compound; symmetry; functional; average interband ε₂ between 800 and 2500 nm
HfSn₄Zr; Amm2, no. 38; r²SCAN; 35
BCa₂Pd₆Si; R3̄m, no. 166; r²SCAN; 31
CuGaRh₂Sc₄; R3̄m, no. 166; r²SCAN; 31
PrRuSn; Pnma; r²SCAN; 27
Cs3Bi2; C2/c; r2SCAN+rVV10; 2.1
Nb₄Ru₅Zr; P4/mmm, no. 123; r²SCAN; 37
Ge₂HoNi; Cmcm, no. 63; r²SCAN; 28
Ge₂Ni₄Sc₃Si₂; Immm, no. 71; r²SCAN; 21
PdPtRh; Pmmn, no. 59; r²SCAN; 85
BiScZr₂; Cmcm, no. 63; r²SCAN; 29
Ba3Ge5; Cmcm; r²SCAN; 15
AuBa₂Ge; Cmcm, no. 63; r²SCAN; 17
PdPt₃W₂; Pmm2, no. 25; r²SCAN; 30
TaNbRhPt; Pmmm; r²SCAN; 21
GaIrScTi; P4mm, no. 99; r²SCAN; 35
As₂InPd₇; I4/mmm, no. 139; r²SCAN; 40